Computed values

HSE06 run on monoclinic GaAl7N8 [No. 8], C_Ga center, alloy with an ordered atomic arrangement finished: d_NN(C–N) at q = +1 = 1.56 Å, off-centre displacement of the C atom at charge +1 = 0.01 Å, d_NN(C–N) at q = 0 = 1.48 Å, off-centre displacement of the C atom at charge 0 = 0.63 Å, d_NN(C–N) at q = -1 = 1.56 Å, off-centre displacement of the C atom at charge -1 = 0.96 Å
DD-RSH-CAM run on monoclinic ScAl7N8 [No. 8], C_N center, ordered alloy, 4b site with 3 Al and 1 Sc nearest neighbors at an average distance of 1.91 Å finished: d_NN(C–N) at q = +5 = 1.34 Å, off-centre displacement of the C atom at charge +5 = 1.66 Å, d_NN(C–N) at q = +4 = 1.46 Å, off-centre displacement of the C atom at charge +4 = 1.58 Å, d_NN(C–N) at q = +3 = 1.54 Å, off-centre displacement of the C atom at charge +3 = 1.52 Å